Simulation summary

formula, symmetry, case, method, remark, result
MgAl2O4 spinel, -, Bi-on-Al substitution, HSE06 hybrid DFT, a charge may not be stable, "zero-phonon line for electron capture in charge state +1 4.53 eV; Franck-Condon shift d_FC for capture of an electron by a center of charge +1 1.22 eV; mean phonon energy ħω for electron capture at q = +1 82 meV; HR factor S, lower limit (e⁻ capture, charge state +1) 14.9; classical barrier for nonradiative electron capture in the +1 charge state 2.23 eV; emission peak energy for radiative electron capture in charge state +1 3.31 eV"
GaN, -, "Be-vacancy pair (Be_Ga–v_Ga), most stable configuration of each charge state", r2SCAN meta-GGA, not checked against measurements, "Ω_rel for q = -2 with E_F at the valence-band maximum -4.2 Å3; charge-state -2 relaxation volume, Fermi level pinned to the conduction band edge -15.6 Å3; ∂E^f/∂ε_biax, (001) plane, tensile ε > 0, q = -2, E_F = VBM 138 meV/%; lowest slope of formation energy vs. tensile strain among defect orientations, uniaxial stress along [100], charge -2, Fermi level at the valence band maximum 27 meV/%; maximum strain derivative of the defect formation energy over orientations, uniaxial tension along [100], charge state -2, Fermi level at the VBM 59 meV/%"
monoclinic HfO2, P2_1/c, "La-Zr pair (La_Hf–Zr_Hf), charge 0, spin 1/2, about C1 symmetry, nucleus: La with 7 O at 2.24 to 2.44 Å, part of the defect, 2.36 Å from the atom with the most spin", HSE06 hybrid DFT, the isotropic part lacks core polarization, eigenvalue of the ¹³⁹La hyperfine interaction tensor with the smallest absolute value 87.7 MHz; intermediate-magnitude principal value of the HFC tensor A(¹³⁹La) 88.4 MHz; lanthanum-139 principal hyperfine constant A_zz (largest in magnitude) 210 MHz
clean (110) surface of InP, -, "surface In atom (bonded to 3 P, and to Cl of the adsorbate; 0.3 Å below the adsorbate-free surface's top heavy atom) beside the adsorbed product of the step TiCl4 → TiCl3* + Cl*, 0.68 nm⁻² coverage", PBEsol ΔSCF on r²SCAN+rVV10 geometries, "its lab check passed, but had no case like this; its calibration, in a metal, may not carry over; the product may have lower forms", "In 3d5/2 BE (vs. E_vac of the adsorbate-free surface, one-point calibration to experiment) 449.18 eV"
hydroxylated α-Al2O3 (0001) facet with bridge-bonded OH at a surface concentration of 15.3/nm², -, "C atom (in a molecule with no bond to the surface; bonded to 2 N) of intact adsorbed 1,3-dimethylimidazol-2-ylidene, 0.73 nm⁻² coverage", r²SCAN on r²SCAN+rVV10 geometries, -, "C Bader charge (ground state) 0.82 e; net Bader charge of the core-ionized carbon atom, core-hole charge included 0.00 e; extra electrons in the adsorbate's Bader volumes with the core hole relative to the ground state (overestimate of charge transfer) 0.12"
amorphous Ga-Zn oxide (Ga:Zn = 2:1), -, "H atom (of a hydroxyl; nearest O at 1.008 and 1.60 Å; its O has Ga at 1.84 Å (which has 4 O), Ga at 1.93 Å (5 O)) at interstitial H (charge +1; as a hydroxyl; nearest metals Ga at 2.3 Å, Ga at 2.5 Å, Ga at 2.5 Å, Ga at 2.7 Å and Zn at 2.8 Å)", r2SCAN meta-GGA, "such values missed their lab check, which had only other elements; a learned potential made the glass; includes a lasting rearrangement of the glass", C_Q (e²qQ/h) of ²H 0.167 MHz; EFG asymmetry parameter η 0.17
gaseous Mn(OH)(acac)⁻, -, "quintet, anion of: (acetylacetonato)(hydroxo)manganese", ωB97M-V//ωB97X-D3(BJ), spin-contaminated, electronic energy of the S = 3 state relative to the S = 2 state 0.21 eV
"amorphous Si2N2O with 1.7 NH2, 3.4 OH and 3.4 NH per nm²", -, "etch step (*O)Si(OH)3 + H2O(g) → *OH + Si(OH)4(g) (H2O breaking the last Si-O back bond; once the site has reacted with 2 H2O), at the Si that starts bonded to O at 1.62, O at 1.63, O at 1.63 and O at 1.68 Å, whose 1.68 Å bond breaks, 1.18 nm² cell", rev-vdW-DF2//r²SCAN+rVV10, "not checked against measurements; one patch of a glass that a learned potential made; one site of one small amorphous model; the surface is metastable, as it has a lower form", adsorption energy E_ads before reaction (negative = exothermic) -0.61 eV